First-principles data

Sr5Bi2O2 [P4/mmm] | DFT-r2SCAN | formation energy per atom: -1.94 eV atom⁻¹
CrPt2 [I4/mmm] | OFR2 | formation energy per atom: -0.36 eV atom⁻¹
SrMgGa4 [P-6m2] | DFT-r2SCAN | formation energy per atom: -0.38 eV atom⁻¹
Fe3GaAl2 [P63/mmc] | DFT-r2SCAN | formation energy per atom: -0.13 eV atom⁻¹
LiScSeS [P3m1] | r2SCAN+rVV10 | formation energy per atom: -1.90 eV atom⁻¹
La2AlGe2 [C2/c] | DFT-r2SCAN | formation energy per atom: -0.80 eV atom⁻¹
MgCr2O4 [Fd-3m] | r2SCAN+U+rVV10 | formation energy per atom: -2.62 eV atom⁻¹; vs expt.: formation enthalpy = -1777.8 kJ/mol (spinel, 298 K)
Pr(OH)3 [P63/m] | DFT-r2SCAN | formation energy per atom: -2.06 eV atom⁻¹; vs expt.: formation enthalpy = -1419 kJ/mol (298 K)
BiMg2O4 [Fd-3m], non-spin-polarized | DFT-r2SCAN | formation energy per atom: -2.11 eV atom⁻¹
PbSi26C27 [F-43m] | r2SCANh | formation energy per atom: -0.22 eV atom⁻¹
BiSc23Al40O96 [C222] | DFT-r2SCAN | formation energy per atom: -3.44 eV atom⁻¹
Sr2Au2Bi [P4/mbm] | r2SCAN+rVV10 | formation energy per atom: -0.80 eV atom⁻¹
Sr2CaF6 [Immm] | DFT-r2SCAN | formation energy per atom: -4.23 eV atom⁻¹
La4Rh3 [I-43d] | r2SCAN+rVV10 | formation energy per atom: -0.71 eV atom⁻¹
Sm16WZn7Sb32 [I-42m] | r2SCAN+rVV10 | formation energy per atom: -0.81 eV atom⁻¹
TaPtTe5 [Cmcm] | r2SCAN+D4 | formation energy per atom: -0.40 eV atom⁻¹
K2In2Te3 [C2/m] | r2SCAN+rVV10 | formation energy per atom: -0.88 eV atom⁻¹
Pb18TiSiO22 [I4] | HSE06+D3 | formation energy per atom: -1.29 eV atom⁻¹
AgInTeS [Cc] | DFT-HSE06 | formation energy per atom: -0.47 eV atom⁻¹
GeIrSe [P21/c] | r2SCAN+rVV10 | formation energy per atom: -0.45 eV atom⁻¹
Sc12Ni6Al [Im-3] | r2SCAN+rVV10 | formation energy per atom: -0.35 eV atom⁻¹
A15 Ti3Pt | r2SCAN+rVV10 | formation energy per atom: -0.69 eV atom⁻¹
Sr23CuNb4O32 [Cm] | DFT-r2SCAN | formation energy per atom: -2.94 eV atom⁻¹
Hf4AlN2 [Cmcm] | DFT-r2SCAN | formation energy per atom: -1.23 eV atom⁻¹